According to LAK on r2SCAN geometries, an O atom (bonded to 1 In, 1 Ga and 2 Zn; to 1 In and 3 Zn without the defect; 2.91 Å from the defect) at an O vacancy holding one H (charge -1; as H on metal; the missing O was bonded to 2 In, 1 Ga and 1 Zn; nearest metals In at 1.3 Å, In at 2.1 Å, Ga at 2.3 Å, Zn at 2.7 Å and Ga at 3.4 Å) in a-InGaZnO4 cooled at a rate of 3 × 10¹² K/s (remark: such values missed their lab check; a learned potential made the glass; metals trap two of the electrons, and in HSE06 such forms are almost never as stable as charge +1) has a quadrupole coupling C_Q of ¹⁷O of 2.40 MHz.
According to LAK on r2SCAN geometries, an O atom (bonded to 1 Ga and 2 Zn; to 1 In, 1 Ga and 2 Zn without the defect; 2.70 Å from the defect) at an O vacancy holding two H (charge 0; as two H on metals; the missing O was bonded to 3 In and 1 Zn; nearest metals In at 2.1 Å, Zn at 2.3 Å, In at 2.5 Å, In at 2.6 Å and Zn at 3.4 Å) in a-InGaZnO (In:Ga:Zn = 1:1:2) (remark: such values missed their lab check; a learned potential made the glass; includes a lasting rearrangement of the glass) has a quadrupole coupling C_Q of ¹⁷O of 5.23 MHz.